[r²SCAN+rVV10] hydroxylated β-Ga2O3(010), with 5.8 terminal OH and 5.8 bridging OH per nm², Br atom (bonded to Ga of the surface; accepting 3 H bonds from O) of reacted HBr (split into Br (on Ga) and H (on O)), coverage 0.73 per nm² (remark: other products may be lower): r(Br_ads–Ga_surf) = 2.65 Å, shortest H···acceptor distance among hydrogen bonds accepted from O = 2.32 Å, height above the topmost non-hydrogen atom of the adsorbate-free surface = 0.4 Å